hexagonal PrNi5Sn (P6_3/mmc) was studied in r2SCAN meta-GGA, where its electrons per atom (filled shells, Sn 5p) equals 2.9 and its band centre from the Fermi level (filled shells, Sn 5p) equals -3.67 eV. orthorhombic Y3Al2Ge2 (Immm) was studied in r2SCAN meta-GGA, where its log moment slope with log volume equals -3.45 and its hydrostatic bulk modulus equals 78.5 GPa.